Computed values

crystal; symmetry; system; functional; remark; result
S on Sn's site in free-standing monolayer SnS (puckered); -; -; dielectric-dependent range-separated hybrid r2SCAN; "the same atoms are lower as another defect; one charge is never the lowest in HSE06 (negative U); an unsure charge correction; such values missed their lab check"; "transition level ε(-/2-) measured from the VBM 1.44 eV; transition level ε(-/2-) measured down from the CBM 1.65 eV; (-1/-2) transition level referenced to vacuum -4.23 eV"
MoP; P-6m2; freestanding 1.11 nm (0001) film, 7 atomic layers, both faces Mo-terminated, with 5.5 N atoms/nm² adsorbed in an ordered layer on the top face, 300 K, current along [1-100]; RPBE on rescaled r2SCAN geometries; not checked against measurements; "ballistic conductance normalised to width 7.19 G₀/nm; ballistic conductance per unit area 0.498 ×10¹⁵ S/m²; specific ballistic conductance (G/A) divided by its bulk value 0.834; conductivity relative to bulk at the same constant relaxation time 0.364; ballistic conductance normalised by that of the bare film for the same transport direction 0.762"
an O vacancy in amorphous In-Ga-Zn oxide (In:Ga:Zn = 4:2:3); -; -; DD-PBE0; "a learned potential made the glass; not checked against measurements"; inter-sample standard deviation of the long-range activation barrier for migration from the deepest site, charge state +2 0.19 eV
metal-insulator-metal structure with W(110) electrodes and an amorphous HfO2 dielectric; -; "Hf atom (bonded to 4 O at 1.99 to 2.44 Å and 3 W at 2.92 to 3.69 Å; 2.7 Å into the amorphous HfO2 from the electrode's outer plane) in a stack"; r2SCAN ΔSCF; "atoms' shifts narrowly missed their lab check; one small model of the interface; the stack has a lower, rebuilt form; a final state screened by an electron from the metal, up to 1 eV under the poorly screened one; the oxide's binding energies are probably too high"; offset of the solid's Fermi-referenced Hf 4f binding energy from the vacuum-referenced Hf 4f ionization energy of gaseous HfF4 -9.24 eV
gaseous C4H7O2 (SMILES [CH]1COCCO1); -; -; ωB97M-V//ωB97X-D3(BJ); not checked against measurements; adiabatic ionization energy 6.36 eV
monoclinic HfO2; -; V_O-V_O, charge +1, spin 1/2, on the O site with 4 Hf at a mean 2.20 Å and the O site with 3 Hf at a mean 2.08 Å, about C1 symmetry, nucleus: Hf with 5 O at 2.02 to 2.16 Å, 4.06 Å from the atom with the most spin; PBEsol on HSE06 geometries; -; site spin magnetisation (Voronoi-cell integration) 0.151 electrons
interstitial Ru in amorphous TiO2; -; charge +3, mean over cells' lowest sites; r2SCAN; "this method missed its lab check; a learned potential made the glass"; NN distance around Ru 1.96 Å
ZrF4 in its bulk form; C2/c; etch reaction ZrF4(s) + 3 HI(g) → ZrFI3(g) + 3 HF(g); rev-vdW-DF2//r2SCAN+rVV10; only r2SCAN+rVV10 has a lab check's verdict; total reaction energy per atom removed 2.93 eV
the aqueous cleavage of the Si-N bond of Si(OSiH3)(NH2)2-NHSiH3 (a cluster model of silicon oxynitride) by HF; -; 3 further explicit waters, etchant at 1 mol/L, associative path; ωB97M-V/C-PCM//B3LYP-D4; this method missed its lab check; "Gibbs energy change ΔG for forming the prereaction complex from the separated reactants at 25 °C 21.0 kJ mol⁻¹; activation free energy from the separated reactants to the first transition state (Si–F bond formation) at 25 °C 25.6 kJ mol⁻¹; G(first intermediate, adduct) − G(separated reactants) at 25 °C -33.6 kJ mol⁻¹; ΔG(TS2) vs. separated reactants (Si–O formation, 2 H transfers, 25 °C) 32.5 kJ mol⁻¹; G_rel of intermediate 2 (adduct, 25 °C, reference: reactants at infinite separation) -52.2 kJ mol⁻¹; Int3 adduct free energy vs. free reactants (25 °C) -9.8 kJ mol⁻¹"
wurtzite GaN with Li on 12.5% of the cation sites and Ti on 25% of the cation sites; -; stress-free, one quasi-random Ga30Ti12Li6N48 cell, single domain; r2SCAN; not checked against measurements; "elastic modulus C11 276 GPa; elastic modulus C12 121 GPa; elastic modulus C13 101 GPa; elastic modulus C33 236 GPa; elastic modulus C44 78 GPa"
In-Ga-Zn oxide (amorphous, 1:2:1 metal atomic ratio); -; "O atom (bonded to 1 In and 2 Ga; 3.84 Å from the defect) at interstitial H (charge +1; as a hydroxyl; nearest metals In at 2.5 Å, Ga at 2.5 Å, In at 2.6 Å, Ga at 3.0 Å and Ga at 3.0 Å)"; HSE06 on r2SCAN geometries; "such values missed their lab check; a learned potential made the glass; includes a lasting rearrangement of the glass"; ¹⁷O NMR quadrupolar coupling parameter C_Q 4.89 MHz
an isolated pair of neutral He and Y atoms; -; lowest electronic state found, head-on collision, by centre-of-mass energy; scalar-relativistic PBE0; not checked against measurements; "minimum approach distance at an energy of 1000 eV 0.2525 Å; minimum approach distance at an energy of 3000 eV 0.143 Å"
In-Ga-Zn oxide (amorphous, 1:3:6 metal atomic ratio); -; "O atom (neighbours Ga at 1.78 Å (which has 3 O), Ga at 1.85 Å (4 O), Zn at 2.10 Å (5 O); 3.04 Å from the defect) at an O vacancy (charge +1; the missing O was bonded to 1 Ga and 3 Zn; nearest metals Ga at 1.8 Å, Zn at 1.9 Å, Zn at 2.1 Å, Zn at 2.6 Å and Ga at 3.1 Å)"; LAK on r2SCAN geometries; "a learned potential made the glass; this form is never the stable one in HSE06"; "s contribution to the local spin moment in the PAW sphere 0.003 electrons; np↑ − np↓ within the atomic PAW sphere 0.048 electrons"
initially bare Si0.5Ge0.5(100), with buckled dimers (p(2×2)), after adsorbing 4.9 Br per nm²; -; 1.23 nm² cell; r2SCAN+rVV10; "from a provisional projection; one random arrangement of the alloy"; "mean ICOHP per Br–Si bond, added Br with 1 Si neighbours -6.42 eV; mean Br-Si bond order (ICOBI) for added Br bonded to 1 Si 0.94"
TaLiO3; R3c; LiNbO3-type structure, in shear on (11-20) along [1-100], other stresses relaxed; r2SCAN; past the first instability in r2SCAN; "volumetric strain at a shear strain of 17.5% 2.0 %; volumetric strain at a shear strain of 18.4% 2.5 %; volumetric strain at a shear strain of 19.2% 3.1 %; volumetric strain at a shear strain of 21% 6.6 %"
gaseous Sn(OH)⁻; -; triplet, anion of: hydroxotin; ωB97X-D3(BJ); -; zero-point energy EZP 0.314 eV